DFT results

1. Sr$_{2}$Zn$_{3}$InAl$_{4}$ intermetallic [C222], Ni$_\text{Zn}$ center (4-fold site), substituted fraction x = 1/9: MACE-MPA-0 (machine-learned potential) substitutional energy -0.11 eV
2. scandium cobalt phosphide ScCoP [Pnma], (010) slab, film thickness 3.7 Å: r2SCAN+rVV10 conduction band minimum below the vacuum level 3.33 eV
3. lead cadmium sulfide Pb$_{4}$CdS$_{5}$ [I4/m], (001) slab, film thickness 8.8 Å: DFT (PBEsol) surface formation energy 0.28 J/m²
4. Zr$_{2}$NbAg intermetallic, (110) slab, thickness ≈ 7 Å: DFT (PBEsol) DOS near E$_{F}$ (about ±0.2 eV) 1.415 states/eV per atom
5. calcium lanthanum bismuth oxide Ca$_{2}$LaBiO$_{6}$ [R$\bar{3}$], (11$\bar{2}$0) slab, film thickness 12.0 Å: DFT (PBEsol) surface formation energy 0.91 J/m²
6. Mg2Zr2Zn [I4/mmm]: r2SCAN+D3(BJ) volume per atom 20.1 A^3/atom
7. BaMg$_{6}$Sn$_{2}$ intermetallic [P4/mmm], Li$_\text{Mg}$ center (14-fold site), substituted fraction x = 1/24: MS1 DOS near E$_{F}$ (about ±0.4 eV) 0.329 states/eV per atom
8. vanadium telluride VTe$_{5}$ [Cmcm], 2D form, 2 ML: BEEF-vdW (remark: doubtful) near-E$_{F}$ spin polarization 44.66 %